According to r²SCAN, hexagonal close-packed Ti (+1.5% biaxial strain in the (0001) plane) has a lowest q = 0 optical phonon frequency ν_opt (minus sign if imaginary) of 151.5 cm⁻¹. At the MACE-MPA-0 (machine-learned potential) level, InCuO (space group No. 39) (-1% uniaxial strain along [100]) shows a cell volume per atom of 17.4 Å³ per atom. At the WC level, HfZr₂NbO₈ (space group No. 25) (remark: doubtful: the average over energy may be far from the value at the Fermi level itself, and can even change the other way) shows a density of electronic states g(E) within roughly 0.4 eV on either side of the Fermi level of 0.257 states/eV per atom. According to SevenNet-0 (machine-learned potential), La₂Ni₄Zn₃Ge₃ (space group No. 191) (+1.2% biaxial strain in the (0001) plane) has a cell volume per atom of 17.1 Å³ per atom. At the PET-MAD-S 1.6 (machine-learned potential) level, pyrochlore Lu2Ti2O7 (space group Fd-3m) (at 8 GPa) shows a cell volume per atom of 10.9 Å³ per atom. According to PBE, LiBeP (space group No. 129) has a G_VRH of 43.15 GPa, a Young's modulus (Voigt–Reuss–Hill average) of 105.4 GPa, a C11 of 174.6 GPa, a C12 of 7.75 GPa and a C13 of 23.80 GPa. At the LDA level, Ni2GaAs (space group Pmn21) shows a formation energy from the elements of -0.40 eV/atom. According to MACE-MPA-0 (machine-learned potential), MgZnO2 (space group R3m) (+1.5% biaxial strain in the (0001) plane) has a ΔE vs. the undeformed cell of 4.086 meV per atom and a mean in-plane stress (negative in compression) of 3.479 GPa. At the PBEsol level, a sheet of Hf2TiS6 (+1.5% biaxial strain in its plane) shows an electron affinity (EA) of 5.60 eV. At the SCAN level, Zr₂N (space group No. 136) (+1.2% uniaxial strain along [001]) shows a density of electronic states g(E) within roughly 0.2 eV on either side of the Fermi level of 0.464 states/eV per atom. According to HSE06, Pb6PAs3 (space group R-3m) has a calculated bandgap of 0.00 eV. At the PBEsol level, HfVSiGe (space group Pmm2) (+3.6% biaxial strain in the (001) plane) shows a cell parameter a of 3.068 Å, a unit cell dimension b of 8.620 Å, a unit-cell parameter c of 4.930 Å, a theoretical density of 8.408 g/cm3, a ⟨dNN⟩ of 2.664 Å and a minimum distance from Hf to its nearest neighbors of 2.883 Å. According to PBEsol, MgZn7O8 (space group Cm) (+3% uniaxial strain along [100]) has an electron band mass of 0.16 m₀. According to PBEsol, TiMoCr2C2 (space group P4mm) has a formation energy from the elements of -0.35 eV/atom. According to PET-MAD-S 1.6+D3(BJ) (machine-learned potential), MgCdZn₂Se₄ (space group No. 6) has a G_VRH of 21.78 GPa and a Young's modulus (Voigt–Reuss–Hill average) of 57.84 GPa. At the LDA level, TiNiGeSi (space group Pm) (+2% uniaxial strain along [100]) shows a density of electronic states g(E) within roughly 0.2 eV on either side of the Fermi level of 0.587 states/eV per atom. At the optB86b-vdW level, NaTiNBr (space group No. 160) (+1.5% biaxial strain in the (0001) plane) shows a cell volume per atom of 16.4 Å³ per atom. At the PBE level, a two-dimensional crystal of ordered InSe₀.₅S₀.₅ (remark: doubtful) shows an electron affinity (EA) of 4.77 eV. At the HSE06@PBE level, a sheet of Sb3GaSe4Te2 (+1% biaxial strain in its plane) (remark: doubtful) shows an ionization potential of 5.39 eV. According to SCAN, La₂NiSnO₆ (space group No. 123) has a net magnetic moment μ of 0.20 Bohr magnetons per atom. At the LDA level, Al₄N₃P (space group No. 156) (remark: doubtful) shows a density of electronic states g(E) within roughly 0.4 eV on either side of the Fermi level of 0.348 states/eV per atom. At the r²SCAN level, Li2IrGa (space group F-43m) shows a density of electronic states g(E) within roughly 0.2 eV on either side of the Fermi level of 0.276 states/eV per atom and an average Fermi velocity of 8.707 10⁵ m/s. According to TPSS, ScBa2TaO6 (space group Amm2) (on the lattice of ScPb2TaO6) (remark: doubtful) has a harmonic mean of the directional hole effective masses of 1.633 m₀. At the PBEsol level, GaAl₂BAs₄ (space group No. 25) shows a formation energy from the elements of -0.16 eV/atom.